{"compound": "a Si vacancy with 2 N in place of 2 C beside it near the interface of SiO2 on the polar faces of 4H-SiC", "system": "3.2 Å into the 4H-SiC from interface 1, the Si face, (0001), of 4H-SiC against SiO2", "method": "TASK", "remark": "one site in one model; the same calculation in HSE06 missed its lab check", "defect level (-1/-2) above E_V of 4H-SiC [eV]": 1.83}